Simulation summary

| Compound | Space group | System | Theory | r2SCAN resistivity of a square wire of width 8 nm at 300 K, including any spin-orbit correction [μΩ cm] |
|---|---|---|---|---|
| La3NiO | Pnma | spin-orbit: if heavy | DFT-r2SCAN | 163.7 |